DFT results

Mg$_{3}$Se$_{2}$Te$_{4}$Zn$_{3}$ (Cm) was studied in DFT (PBEsol), where its hole mass (harmonic mean over directions) equals 0.323 m_e.
Within PBEsol+SOC, Ag$_{2}$Ni$_{2}$O$_{6}$Te (C2/m) is found to have a density of states within about 0.4 eV of the Fermi level of 0.288 states/eV per atom, a largest spin moment on one atom of 1.471 μB and a largest orbital moment on one atom, in size of 0.118 μB.
Pd$_{6}$SbTe$_{2}$ (I4mm) (under 7.5 GPa) was studied in HSE06 hybrid DFT, where its volume equals 17.9 Å³ per atom.
Within rev-vdW-DF2, ordered NbS$_{0.5}$Se$_{0.5}$Te (P3m1) is found to have a formation energy of -0.71 eV per atom.
Within HSE06 hybrid DFT, ordered Cd$_{0.4}$Zn$_{0.6}$S$_{0.4}$Te$_{0.6}$ (R3m) (+2% biaxial (0001) strain at constant perpendicular cell length) is found to have a calculated smallest direct gap of 1.036 eV, an energy relative to the unstrained cell of 6.812 meV/atom and a mean in-plane stress, positive in tension of 2.126 GPa.
Within HSE06 hybrid DFT, Ba2CuSi2O7 (P-421m) (at 6 GPa) is found to have a calculated band gap of 3.65 eV.
Within r2SCAN meta-GGA, Mg$_{3}$BN$_{3}$ (magnesium boronitride) (P4/mmm) (+0.75% equibiaxial strain in (100)) (remark: without LO-TO splitting) is found to have a highest zone-center phonon frequency of 1765 cm⁻¹.
Within RPA@r2SCAN, Cr5Si (Cmmm) is found to have a formation energy of -0.12 eV per atom.
Within r2SCAN meta-GGA, FeV$_{2}$W (Fm$\bar{3}$m) (remark: doubtful) is found to have a mean Fermi velocity of 2.880 10⁵ m/s.
C8H32B6CrO2 (P21/c) (at 3 GPa) was studied in DD-PBE0 (remark: not the ground state; doubtful: the run may have ended in a false, metastable or unconverged electronic or spin state), where its net magnetic moment equals 0.04 μB per atom.
Within HSE06 hybrid DFT, AuMg$_{2}$Sc$_{2}$ (I4/mmm) (remark: doubtful: it includes the strain energy of another functional's geometry) is found to have a formation energy of -0.36 eV per atom.
Hg$_{3}$Mg$_{3}$Se$_{5}$Te (P3m1) was studied in MACE-MPA-0 (machine-learned potential), where its shear modulus (Hill average) equals 14.24 GPa, its Young's modulus (Hill average) equals 38.15 GPa, its elastic constant C11 equals 64.61 GPa, its elastic constant C12 equals 30.82 GPa, its elastic constant C13 equals 25.27 GPa and its elastic constant C33 equals 65.97 GPa.
Within r2SCAN meta-GGA, Na2MnSiSe4 (P-4) (+1% biaxial strain in the (100) plane) is found to have a calculated band gap of 2.20 eV.
Within DFT (PBEsol), ordered AlTa$_{0.5}$Nb$_{0.5}$O$_{4}$ (P$\bar{1}$) is found to have a formation energy of -2.98 eV per atom.
Within N12-SX, CsNaMnH6 (F-43m) is found to have a calculated band gap of 4.15 eV.
C$_{10}$H$_{10}$Br$_{6}$IN$_{2}$P (C2/m) was studied in r2SCAN+D3(BJ), where its density equals 2.753 g/cm³, its mean distance to the nearest neighbour equals 1.438 Å, its lattice constant a equals 13.80 Å, its lattice constant b equals 7.055 Å, its lattice constant c equals 9.928 Å and its β of the conventional cell equals 96.67 °.
Within DFT (PBEsol), CoNi$_{3}$Pt$_{12}$ (P4/mmm) (in the unit cell of CoPt$_{12}$Pd$_{3}$) is found to have a density of states within about 0.4 eV of the Fermi level of 1.489 states/eV per atom, a spin polarisation near the Fermi level of -31.57 % and a largest spin moment on one atom of 2.024 μB.
VGe$_{2}$ (vanadium digermanide) (I4/mmm) was studied in DFT (PBEsol), where its density of states within about 0.2 eV of the Fermi level equals 0.423 states/eV per atom, its mean Fermi velocity equals 4.871 10⁵ m/s, its shear modulus (Hill average) equals 114.1 GPa, its Young's modulus (Hill average) equals 272.1 GPa, its elastic constant C11 equals 233.1 GPa and its elastic constant C12 equals 127.2 GPa.
Within HISS, Ag$_{3}$CuLiZn$_{4}$ (Imm2) (+1.5% equibiaxial strain in (010)) is found to have a volume of 15.5 Å³ per atom.
Within HSE06 hybrid DFT, Pb$_{3}$Ti$_{5}$ (P6$_{3}$/mcm) is found to have a density of states within about 0.4 eV of the Fermi level of 0.520 states/eV per atom.
Within PET-OMat-S (machine-learned potential), CoRhTaZn (F$\bar{4}$3m) is found to have a volume of 14.1 Å³ per atom.
Within SG4, CuRh$_{4}$Sb$_{3}$Sr$_{2}$ (P$\bar{4}$m2) is found to have a formation energy of -0.58 eV per atom.
Within MS-B86bl, Mo$_{3}$Ti$_{5}$ (P4/mmm) (under uniaxial strain of -0.75% in the [001] direction) is found to have a volume of 16.3 Å³ per atom.
Within r2SCAN meta-GGA, Hf$_{2}$O$_{8}$TiV (Pmm2) (under uniaxial strain of -0.8% in the [010] direction) is found to have a longest distance from V to its first shell of neighbours of 1.981 Å and a mean transverse strain of 0.251 %.